- Mn2PtPdNi2 (space group P4/mmm): PBEsol+SOC net magnetic moment μ 1.50 μB per atom
- Ti2Co3Ni2Al3 (space group P4mm), on the lattice of Ti2Ru3Ni2Al3: MN15-L (remark: doubtful) net magnetic moment μ 0.29 μB per atom
- 1T-vanadium ditelluride (space group P-3m1, No. 164), +1.5% biaxial strain in the (0001) plane: MS0 net magnetic moment μ 0.46 μB per atom
- CoPd4In (space group Cmmm): vdW-DF-cx net magnetic moment μ 0.37 μB per atom
- CrPt5 (space group P4/mmm, No. 123), +1% biaxial strain in the (001) plane, other dimensions held: WC (remark: doubtful) net magnetic moment μ 0.10 μB per atom
- Co2Ga2Se5 (space group P-3m1, No. 164), at 1.5 GPa: hybrid DFT (HSE06) net magnetic moment μ 0.22 μB per atom
- InNi2Sm2 (space group Cmmm, No. 65): SOGGA11 net magnetic moment μ 2.25 μB per atom
- Mn3N (space group P6_322, No. 182): DFT (LDA) net magnetic moment μ 1.79 μB per atom
- CoIrLu2 (space group P4/mmm, No. 123), at 2.5 GPa: DFT (r2SCAN) net magnetic moment μ 0.14 μB per atom
- BaLuCuFeO5 (space group P4mm), +1.5% uniaxial strain along [110]: DFT (r2SCAN) (remark: not the ground state) net magnetic moment μ 0.54 μB per atom
- corundum-type vanadium sesquioxide (space group R-3c, No. 167), at 3 GPa: DFT (PBEsol) net magnetic moment μ 0.43 μB per atom
- As2CdCoMgO8 (space group P1, No. 1), +1.6% biaxial strain in the (001) plane: HLE17 net magnetic moment μ 0.23 μB per atom